DFT results

1. Co2Ag3Cu3 (Amm2, No. 38), +3% shear strain between [010] and [001]: r2SCAN net magnetic moment 0.45 μB/atom
2. RbTiBr3 (P63/mmc, No. 194), -2.4% biaxial strain in the (11-20) plane, other dimensions held: PBEsol net magnetic moment 0.27 μB/atom
3. VMnGaC (P63mc, No. 186): LDA net magnetic moment 0.35 μB/atom
4. VPd3 (Pm-3m), +1% biaxial strain in the (001) plane: PBEsol net magnetic moment 0.31 μB/atom
5. Cs2InCrCl6 (Fm-3m, No. 225), on the lattice of Cs2InCrBr6: r2SCAN50 net magnetic moment 0.30 μB/atom
6. Fe6AlGe (P4/mmm, No. 123): r2SCAN+rVV10 net magnetic moment 1.85 μB/atom
7. Ba2CoPO6 (Fm-3m, No. 225), spins ferromagnetic: r2SCAN net magnetic moment 0.40 μB/atom
8. MnSO4 (Cmcm), -3.6% biaxial strain in the (001) plane: optB86b-vdW net magnetic moment 0.83 μB/atom